DFT results

With r2SCAN+rVV10, we obtain for TlAgTiBr6 (P312) an electrons per atom (filled shells, Tl 6s) of 1.9, a band centre from the valence band top (filled shells, Tl 6s) of -4.01 eV, an electrons per atom (filled shells, Tl 6p) of 0.8, an electrons per atom (filled shells, Ag 4d) of 9.9, a band centre from the valence band top (filled shells, Ag 4d) of -2.31 eV and an electrons per atom (filled shells, Ti 3d) of 2.5. Calculations on Mg6Ir (Cmcm) with r2SCAN yield an electrons per atom (filled shells, Ir 5d) of 8.8 and a band centre from the Fermi level (filled shells, Ir 5d) of -2.29 eV. With r2SCAN, we obtain for half-Heusler DyNiBi an electrons per atom (filled shells, Bi 6p) of 3.7 and a band centre from the valence band top (filled shells, Bi 6p) of -3.25 eV. With r2SCAN, we obtain for YFe3Ge2 (P63/mmc) an electrons per atom (filled shells, Y 4d) of 2.2, a band centre from the Fermi level (filled shells, Y 4d) of -2.32 eV, an electrons per atom (filled shells, Fe 3d) of 6.8, a band centre from the Fermi level (filled shells, Fe 3d) of -2.65 eV, an electrons per atom (filled shells, Ge 4s) of 1.4 and a band centre from the Fermi level (filled shells, Ge 4s) of -9.40 eV. Calculations on Ta2NbPt3 (Pmma) with r2SCAN yield an electrons per atom (filled shells, Ta 5d) of 4.0, a band centre from the Fermi level (filled shells, Ta 5d) of -2.77 eV, an electrons per atom (filled shells, Nb 4d) of 4.3, a band centre from the Fermi level (filled shells, Nb 4d) of -2.73 eV, an electrons per atom (filled shells, Pt 5d) of 8.8 and a band centre from the Fermi level (filled shells, Pt 5d) of -4.36 eV. With r2SCAN+rVV10, we obtain for C11H12N2OS (P-1) an electrons per atom (filled shells, C 2p) of 2.8, a band centre from the valence band top (filled shells, C 2p) of -4.89 eV, an electrons per atom (filled shells, H 1s) of 0.7, a band centre from the valence band top (filled shells, H 1s) of -5.45 eV, an electrons per atom (filled shells, O 2p) of 4.6 and a band centre from the valence band top (filled shells, O 2p) of -3.53 eV. Calculations on YFe4Sb12 (Im-3) with r2SCAN yield an electrons per atom (filled shells, Y 4d) of 2.1, a band centre from the Fermi level (filled shells, Y 4d) of -3.12 eV, an electrons per atom (filled shells, Fe 3d) of 7.1, a band centre from the Fermi level (filled shells, Fe 3d) of -1.84 eV, an electrons per atom (filled shells, Sb 5s) of 1.7 and a band centre from the Fermi level (filled shells, Sb 5s) of -9.46 eV. With r2SCAN+U+rVV10, we obtain for Cs2CuHgBr6 (I4/mmm) an electrons per atom (filled shells, Br 4p) of 5.6 and a band centre from the valence band top (filled shells, Br 4p) of -1.78 eV.